First-principles data

SrCu2GeS3Se (P1) was studied in GGA-PBEsol, where its hole mass (harmonic mean over directions) equals 1.173 m_e, its shear modulus (Hill average) equals 18.95 GPa, its Young's modulus (Hill average) equals 49.44 GPa, its highest zone-centre vibration of the computed cell equals 391.8 cm⁻¹, its Poisson's ratio (Hill average) equals 0.305 and its longitudinal speed of sound in a polycrystal equals 3.842 km/s.
Within HLE16, BiCuO2 (P63/mmc) is found to have a hole mass (harmonic mean over directions) of 1.706 m_e.
Within GGA-PBEsol, Na3VS2Se2 (Fmm2) is found to have a hole mass (harmonic mean over directions) of 0.558 m_e, a shear modulus (Hill average) of 9.02 GPa, a Young's modulus (Hill average) of 24.12 GPa, a Poisson's ratio (Hill average) of 0.337 and a longitudinal speed of sound in a polycrystal of 3.425 km/s.
Within r2SCAN-L, RbAu2PTe4 (I222) is found to have a hole mass (harmonic mean over directions) of 0.728 m_e.